Calculated properties

r2SCAN ΔSCF on HSE06 geometries run on (001) silicon with a nitrided SiO2 dielectric, O atom (bonded to 2 Si at 1.62 to 1.63 Å with an angle of 123°; 2.0 Å into the amorphous SiO2 from the interface) in a stack (remark: atoms' shifts narrowly missed their lab check; one small model of the interface) finished: ΔBE(O 1s) vs. the amorphous SiO2 interior mean = -0.21 eV
r2SCAN ΔSCF on r2SCAN+rVV10 geometries run on Ru(0001) surface with a monolayer of hydrogen adsorbed at fcc hollow sites, O atom (bonded to O, and to Ru of the surface) of intact adsorbed O2, adsorbate coverage of 0.99 per nm² (remark: not checked against measurements; at best metastable, as a reacted form is lower; a bond of the surface opens) finished: O 1s binding energy shift relative to O bonded to 2 H in gas-phase H2O, with the work function of the adsorbate-free surface added = -4.55 eV, initial-state O 1s CLS vs O bonded to 2 H in H2O(g), after adding Φ of the adsorbate-free surface = 1.53 eV, core-hole relaxation component of the oxygen 1s binding energy shift relative to O bonded to 2 H in an isolated H2O molecule, vacuum-aligned by adding the work function of the adsorbate-free slab = -6.08 eV